DFT results

At the r2SCAN+D4 level, a neutral N vacancy (site 2 of 3) in Ga2AlN3 [P-4m2] (48-atom cell) (remark: doubtful: the moment doesn't fit the electron count, so bands are partly filled on this k-mesh) shows a M_tot per cell of 0.545 μ_B and a maximum atom-resolved spin moment of 0.049 μ_B.